First-principles data

Q: What does PBEsol give for Sc<sub>4</sub>Al<sub>3</sub>N<sub>7</sub> [R3m]?
A: The formation energy is -1.7 eV/atom.

Task: estimate the PET-MAD-S 1.6 (machine-learned potential) result for Hf<sub>3</sub>TiC<sub>2</sub>S<sub>2</sub> [P-3m1] (ordered P-3m1 structure with 20% unlike-atom pairs).
Answer: formation energy -1.5 eV/atom

Task: estimate the r2SCAN result for HfRh<sub>4</sub>Ag<sub>2</sub>Si [P4/mmm].
Answer: formation energy -0.4 eV/atom

Q: What does PET-MAD-S 1.6 (machine-learned potential) give for MgCd<sub>4</sub>Zn<sub>2</sub>Te<sub>7</sub> [Imm2]?
A: The formation energy is -0.6 eV/atom.

Q: What does OFR2 give for LaCoSb [I41md]?
A: The formation energy is -0.7 eV/atom.

Task: estimate the r2SCAN result for AgCd<sub>6</sub>Sn [P4/mmm].
Answer: formation energy 0.0 eV/atom

Q: What does PET-OMat-S (machine-learned potential) give for 1T-HfSe<sub>2</sub> [P-3m1] (remark: doubtful: it includes the strain energy of another functional's geometry)?
A: The formation energy is -1.3 eV/atom.

Task: estimate the optB88-vdW result for Au2ZnGa3 [Pn-3m].
Answer: formation energy -0.2 eV/atom

Task: estimate the PET-OMat-S (machine-learned potential) result for Ga<sub>4</sub>PAsSb<sub>2</sub> [Cm].
Answer: formation energy -0.2 eV/atom

Task: estimate the r2SCAN result for Bi<sub>2</sub>Se<sub>3</sub> [R-3m].
Answer: formation energy 0.1 eV/atom
Experiment gives it a formation enthalpy of -0.2906 eV/atom.

Q: What does r2SCAN give for ZnMg4SeTe4 [Imm2]?
A: The formation energy is -1.0 eV/atom.

Q: What does vdW-DF-cx give for Ba<sub>3</sub>SiAlSn<sub>2</sub> [Imm2] (remark: doubtful: it includes the strain energy of another functional's geometry)?
A: The formation energy is -0.6 eV/atom.

Q: What does RPA@r²SCAN give for CaCu<sub>2</sub>Si<sub>2</sub> [I4/mmm]?
A: The formation energy is -0.3 eV/atom.

Task: estimate the r2SCAN result for HgPb<sub>4</sub>S<sub>5</sub> [R-3m].
Answer: formation energy -0.5 eV/atom

Q: What does HSE06 give for Mg<sub>3</sub>HfRh<sub>8</sub> [P3m1] (remark: doubtful: it includes the strain energy of another functional's geometry)?
A: The formation energy is -0.5 eV/atom.

Task: estimate the BEEF-vdW result for Cu<sub>2</sub>AlGaO<sub>4</sub> [P-6m2].
Answer: formation energy -1.7 eV/atom

Task: estimate the r²SCAN+rVV10 result for ScGe2BiTe5 [P3m1].
Answer: formation energy -0.5 eV/atom

Q: What does PBEsol give for Co<sub>3</sub>Al<sub>2</sub> [P4/mmm]?
A: The formation energy is -0.5 eV/atom.

Q: What does r2SCAN give for Mg2ZrNi4Ge [P4/mmm]?
A: The formation energy is -0.2 eV/atom.

Task: estimate the revTPSS result for Ca<sub>2</sub>AgPt<sub>3</sub> [R-3m] (remark: doubtful: it includes the strain energy of another functional's geometry).
Answer: formation energy -0.7 eV/atom

Q: What does PBE+U give for Eu<sub>3</sub>Pt<sub>2</sub>Al<sub>7</sub> [R-3m]?
A: The formation energy is -0.6 eV/atom.

Task: estimate the TPSS result for CdBe2HgSe4 [I-42m] (remark: doubtful: it includes the strain energy of another functional's geometry).
Answer: formation energy -0.5 eV/atom

Q: What does LAK give for Pd<sub>2</sub>Se<sub>3</sub> [R-3m] (remark: doubtful: it includes the strain energy of another functional's geometry)?
A: The formation energy is -0.1 eV/atom.

Q: What does PET-OMat-S (machine-learned potential) give for RhCu<sub>5</sub> [R32]?
A: The formation energy is 0.0 eV/atom.